(0 0 1) D023-ZrGa$_3$ surface
functional: DFT (r2SCAN)
surface energy: 1.28 J m⁻²

(0 1 0) Ac1 Nb1 O4 surface [Cc]
functional: DFT (r2SCAN)
surface energy: 0.69 J m⁻²

Ni6V2O9 [P-31c], (2-1-14) surface
functional: DFT (r2SCAN)
surface energy: 1.11 J m⁻²

(01-12) Cu1 Ni1 Sb2 surface [P-3m1], spin-unpolarized
functional: DFT (r2SCAN)
surface energy: 0.76 J m⁻²

(2 1 1) Cu1 Ni1 P6 surface [Pn-3], spin-unpolarized
functional: DFT (r2SCAN)
surface energy: 0.82 J m⁻²

(1 0 3) As2 Ga1 Na1 Sr4 Te3 surface [C2/c]
functional: r²SCAN+rVV10
surface energy: 0.42 J m⁻²

(1 1 0) Br2 I3 Na1 Sn2 surface [Cmcm]
functional: DFT (r2SCAN)
surface energy: 0.05 J m⁻²

(4 0 1) Ga5 V2 surface [P4/mbm]
functional: DFT (r2SCAN)
surface energy: 1.59 J m⁻²

(1 2 0) P1 Ru2 Tb1 surface [Pnma]
functional: DFT (r2SCAN)
surface energy: 1.66 J m⁻²

CaAs2O6 [C2/c], (110) surface
functional: DFT (r2SCAN)
surface energy: 0.51 J m⁻²

(0 5 1) Mg1 Pt3 Sn5 surface [Imm2]
functional: DFT-PBEsol
surface energy: 0.84 J m⁻²

(0 0 1) Lu2 Pb1 Se4 surface [Pnma]
functional: r²SCAN+rVV10
surface energy: 0.68 J m⁻²

(0001) As3 Cu2 Hf1 Sc1 surface [R3m]
functional: DFT (r2SCAN)
surface energy: 0.64 J m⁻²

(0001) Rh9 Sr1 Y2 surface [R-3m]
functional: DFT (r2SCAN)
surface energy: 1.75 J m⁻²

(11-23) Te4 W3 surface [R-3]
functional: r²SCAN+rVV10
surface energy: 0.57 J m⁻²

(1 1 2) Ag8 N16 Nb1 P7 surface [P-4]
functional: DFT (r2SCAN)
remark: may be polar
surface energy: 1.59 J m⁻²